The recoil ejection of HfF from the surface of HF-modified monoclinic HfO2(-111) (0.8 HF/nm², starting from the bare surface) (HfF kicked as a unit along the outward surface normal, shared ligands included, bound by 6 Hf-O and 1 F-Hf bonds, Hf 1.71 Å below the topmost atom, 1.31 nm² supercell, T = 0 K) was studied in r²SCAN molecular dynamics (remark: not checked against measurements; may be off, as the trajectory didn't conserve energy well), where its estimated residual outward kinetic energy of HfFO(OH) after escape, for a recoil energy of 16.88 eV equals 0.06 eV.